DFT results

Within DFT-r2SCAN, a (010) slab of monoclinic dimagnesium tricarbide (Mg$_2$C$_3$) (C2/m) (9.3 Å slab) is found to have an electron affinity (EA) of 2.19 eV. Within DFT-HSE06, a neutral Au vacancy (site 1 of 4) in AuInSn (Cm) (36-atom cell) is found to have an electronic density of states near the Fermi level (within about 0.4 eV) of 0.348 states/eV per atom. Within DFT-r2SCAN, a Si dopant on a W site in cubic Al$_{12}$W (Im-3) (1 out of 4) is found to have an a-axis lattice constant of 7.536 angstrom, a mean dopant–neighbour distance over the 12 closest atoms of 2.783 angstrom and a change in cell volume per atom of -0.109 %. orthorhombic B$_3$N$_2$P (C222) was studied in r²SCAN+D4, where its calculated maximum gap around the Fermi energy equals 1.671 eV and its calculated energy gap between occupied and unoccupied states equals 1.671 eV. Within DFT-HSE06, V5IrGa2 (I4/mmm) is found to have a calculated bandgap of 0.00 eV. A two-dimensional crystal of triclinic MnAs$_2$F$_{12}$ (P-1) (layer number N = 1) was studied in LDA+U, where its largest atomic spin magnetic moment equals 4.630 μB. A Pd dopant on an Ag site in monoclinic Sn$_2$Au$_2$CuAg (C2/m) (1 out of 6) was studied in DFT-r2SCAN, where its substitution energy E$_{sub}$ equals -0.82 eV. A neutral Si-site vacancy in langasite-type Ba$_3$Fe$_3$Si$_2$TaO$_{14}$ (46-atom simulation cell) was studied in DFT-PBEsol (remark: not the ground state), where its total spin moment per cell equals 28 μB and its largest atomic spin magnetic moment equals 3.698 μB. Within N12, a neutral Ga vacancy in HfRuPdGa (I-4m2) (32-atom cell, from the pure elements) (remark: doubtful: it includes the strain energy of another functional's geometry) is found to have an energy of formation of 3.36 eV. Within PET-OMat-S (machine-learned potential), Cu substituting for Zn in Y3ZnN (Pnma) (1 in 8) is found to have a substitution energy E$_{sub}$ of 0.50 eV. Within DFT-HSE06, a slab model of the (100) surface of Rh$_5$Ge$_3$ (around 14 Å in thickness) is found to have a calculated bandgap of 0.00 eV. trigonal Al$_6$P$_5$Sb (P3m1) was studied in DFT-HSE06, where its formation energy equals -0.60 eV atom⁻¹.